LAK on r2SCAN geometries gives an O atom (bonded to 4 In at 2.07 to 2.33 Å) in amorphous In-Ga-Zn-O (In:Ga:Zn = 2:3:1) (defect-free, melt-quenched sample 1) (remark: such values missed their lab check; a learned potential made the glass) a ¹⁷O QCC (C_Q) of -2.14 MHz.